Simulation summary

M11-L run on monoclinic Ag₂Te₂Se [C2/m, #12] finished: electronic density of states near the Fermi level (within about 0.2 eV) = 0.605 states/eV per atom
r2SCAN meta-GGA run on hexagonal V-Pt-Pd-Ga compound V₂PtPdGa₂ [P6̄m2, #187] (remark: not the ground state; doubtful) finished: mass density = 10.52 g cm⁻³, mean nearest-neighbour (NN) spacing = 2.467 Å, a-axis lattice constant = 4.352 Å, lattice constant c = 5.226 Å, V-site bond length averaged over the 14 nearest neighbours = 2.802 Å
SCAN0 run on triclinic Al₃AuO₆ (aluminum gold oxide) [P1̄, #2] finished: calculated Eg^dir = 4.672 eV
PET-OMat-S (machine-learned potential) run on orthorhombic KNaCu₂S₂ (potassium sodium copper sulfide) [Pnnm, #58] finished: G_VRH = 25.16 GPa, E_Hill = 63.65 GPa, Γ-point frequency of the computational cell's topmost phonon branch = 313.4 cm⁻¹, ΔE relative to the Imm2 configuration = -0.848 meV/atom, Poisson's ratio (Voigt–Reuss–Hill average) = 0.265, polycrystalline P-wave velocity = 4.771 km s⁻¹
WC run on tetragonal Pt-Co-Al compound PtCo₃Al₄ [P4/mmm, #123] finished: electronic density of states near the Fermi level (within about 0.2 eV) = 0.341 states/eV per atom
GGA-PBEsol run on BaNbS3 [Pm-3m] finished: cell volume per atom = 22 Å^3/atom
PET-OMat-S (machine-learned potential) run on tetragonal Mo-Co-Ni compound MoCo₂Ni [P4/mmm, #123] (remark: without LO-TO splitting) finished: ω_max(Γ) = 239 cm⁻¹
GGA-PBEsol run on orthorhombic Hg₂Ge₂SeS [Fmm2, #42] finished: ΔEf = -0.1 eV per atom
HSE06 hybrid DFT run on orthorhombic CdMg₃S₄ (cadmium magnesium sulfide) [Pmm2, #25] finished: ΔEf = -1.3 eV per atom
DFT-LDA run on monoclinic BiS (bismuth sulfide) [C2/m, #12] finished: electronic density of states near the Fermi level (within about 0.2 eV) = 0.234 states/eV per atom, ⟨vF⟩ = 4.666 10⁵ m/s
r2SCAN+D3(BJ) run on Y2S2Se [R-3m] finished: electron effective mass = 0.86 m0
r2SCAN meta-GGA run on cubic KCaHgSb (potassium calcium mercury antimonide) [P4̄3m, #215] (remark: doubtful) finished: electron effective mass = 2.78 m0